amorphous InGaZnO4, O atom (bonded to 1 Ga and 2 Zn; to 2 Ga and 2 Zn without the defect; 2.27 Å from the defect) at an O vacancy holding one H (charge +1; as H on metal; the missing O was bonded to 1 In, 1 Ga and 2 Zn; nearest metals Zn at 2.1 Å, Ga at 2.1 Å, In at 2.1 Å, Zn at 2.3 Å and Zn at 3.3 Å) by r²SCAN (remark: such values missed their lab check; a learned potential made the glass; the sign means little, as η is near 1) -> C_Q (e²qQ/h) of ¹⁷O 4.16 MHz, asymmetry parameter η of the electric field gradient tensor 0.90